Pd4Ti2Zn in I4/mmm, slab: large by r²SCAN -> Ead of H using r²SCAN -0.52 eV
BiTe15Zr8 in C2/m, (001) facet by r²SCAN -> Ead of H using r²SCAN 0.01 eV
Li2MgPd2 in I4/mmm, (001) facet by r²SCAN -> Ead of H using r²SCAN -0.48 eV, E_ads of CO (r2SCAN) -0.75 eV, ΔE(H*) − ΔE(CO*) computed with r2SCAN 0.27 eV
PdAsS in P213, (100) surface by r²SCAN -> Ead of H using r²SCAN 0.03 eV, E_ads of CO (r2SCAN) -0.34 eV, ΔE(H*) − ΔE(CO*) computed with r2SCAN 0.37 eV
Ni3Pt5 in P-1, (001) facet, slab: large by r²SCAN -> Ead of H using r²SCAN -0.24 eV, Ead of S using r²SCAN -0.97 eV, E_ads(H) − E_ads(S) (r2SCAN) 0.73 eV
WPt3 in P-6m2, (0001) surface, slab: large by r²SCAN -> Ead of H using r²SCAN -0.55 eV, E_ads of OH (r2SCAN) 0.49 eV, ΔE(H*) − ΔE(OH*) computed with r2SCAN -1.04 eV
GeSiTi in Cmcm, (010) facet, slab: large by r²SCAN -> Ead of H using r²SCAN -0.01 eV
tetragonal zirconium(II) hydride, (101) facet, slab: large by r²SCAN -> Ead of H using r²SCAN -0.37 eV